With PBEsol, we obtain for tetragonal NiPdFe2 (space group P4/mmm, no. 123) (on the lattice of Fe2CoNi) (remark: doubtful) a magnetic moment of 1.6 μB/atom.
Calculations on W3Mn (space group Pm-3n) (on the lattice of W3Re) with revPBE yield a magnetic moment of 0.3 μB/atom.